Computed values

When a neutral V_In center in cubic ordered In0.75Al0.25P (space group P-43m, No. 215) is calculated with r²SCAN, the M_tot(with vacancy) − M_tot(pristine) is 3 μB.